## cubic Laves phase NaAu₂, 5 GPa
DFT-PBE results
computed energy band gap: 0.00 eV

## Al₈AsP₃Sb₄ (space group #160), [112̄0] axis strained uniaxially by +1%
DFT-PBEsol results
remark: doubtful: the gap is so narrow that the bands may be inverted
effective mass of electrons: 0.16 m₀